First-principles data

MnZnCu2S4 (I-42m) was studied in r2SCAN meta-GGA, where its high-frequency edge of the phonon DOS equals 353 cm-1, its average phonon frequency equals 203 cm-1, its Debye temperature from the mean phonon frequency equals 388 K, its max. phononic bandgap width equals 51 cm-1, its zero-point energy equals 37.7 meV/atom and its specific heat at constant volume at 298 K equals 0.483 J g⁻¹ K⁻¹. Bi3RbS5 (Pnma) (T/K = 300) was studied in r2SCAN+rVV10, where its third-order anharmonic force in classically sampled thermal configurations as a percent of the harmonic force equals 20, its percentage of the inverse lifetime of heat-carrying phonons due to four-phonon collisions equals 14 and its Wigner coherence term as a percentage of total κL equals 33. Fe2SiO4 (R-3) was studied in r2SCAN+U, where its ΔHf equals -2.19 eV/atom. When Fe2SiO4 (fayalite, Pnma) is measured, the formation enthalpy is -1478 kJ/mol (298 K, calorimetry). UCd2O5 (C2/c) was studied in r2SCAN meta-GGA, where its root-mean-square displacement of Cd along one axis at 0 K equals 0.042 Å, its root-mean-square displacement of U along one axis at 0 K equals 0.028 Å and its root-mean-square displacement of O along one axis at 0 K equals 0.064 Å. BaMnIrO6 (P312) (at 300 K) was studied in r2SCAN+U, where its lattice heat conductivity equals 5.4 W m-1 K-1, its lattice thermal conductivity without isotope scattering equals 5.5 W m-1 K-1, its lattice thermal conductivity κL for 100 nm grains equals 4.1 W m-1 K-1, its thermal diffusivity due to phonons equals 2.5 mm²/s, its isochoric volumetric heat capacity equals 2.16 MJ/(m³ K) and its Cv-weighted anharmonic phonon linewidth as % of frequency equals 1.0. Within r2SCAN+SOC, p-type conduction in Ir2SrB2 (Fddd) (remark: The undoped crystal's own electrons and holes change the coefficient by 10 μV/K or more up to 10²¹ per cm³ at 300 K, up to 10²¹ at 600 K and up to 10²¹ at 900 K, and the second set's often at heavier doping and lower temperature too. Those values hang on the overlap, and on giving electrons and holes the same relaxation time. r2SCAN can close a real gap. HSE06 gives these bands no gap) is found to have a Seebeck coefficient S at T = 300 K and doping concentration 1e+18 cm⁻³ of 17 μV K⁻¹, a Seebeck coefficient S at T = 300 K and doping concentration 1e+19 cm⁻³ of 17 μV K⁻¹, a Seebeck coefficient S at T = 300 K and doping concentration 1e+20 cm⁻³ of 18 μV K⁻¹ and a Seebeck coefficient S at T = 300 K and doping concentration 1e+21 cm⁻³ of 21 μV K⁻¹. normal spinel zinc ferrite was studied in r2SCAN+U and HSE06, where its wavenumber of the most intense infrared band equals 319 cm-1, its integrated intensity of the strongest infrared absorption band equals 2711 km/mol, its sum of infrared (IR) band intensities equals 5549 km/mol and its wavenumber of the highest-lying longitudinal polar phonon equals 641 cm-1. Within r2SCAN+SOC, β-BaZn2As2 (I4/mmm) (remark: The undoped crystal's own electrons and holes change the coefficient by 10 μV/K or more up to 10¹⁹ per cm³ at 300 K, up to 10²⁰ at 600 K and up to 10²⁰ at 900 K, and the second set's often at heavier doping and lower temperature too. Those values, of which some even have their sign reversed, hang on the overlap, and on giving electrons and holes the same relaxation time. r2SCAN can close a real gap. HSE06 gives these bands a gap of 0.27 eV) is found to have a σaa/τ at zero doping and T = 300 K of 0.99 ×10¹⁸ per Ω m s, a σaa/τ at zero doping and T = 600 K of 2.6 ×10¹⁸ per Ω m s, a σaa/τ at zero doping and T = 900 K of 5.0 ×10¹⁸ per Ω m s, a c-axis electrical conductivity per relaxation time σ/τ of the undoped material at 300 K of 1.1 ×10¹⁸ per Ω m s, a c-axis electrical conductivity per relaxation time σ/τ of the undoped material at 600 K of 2.4 ×10¹⁸ per Ω m s and a c-axis electrical conductivity per relaxation time σ/τ of the undoped material at 900 K of 3.7 ×10¹⁸ per Ω m s.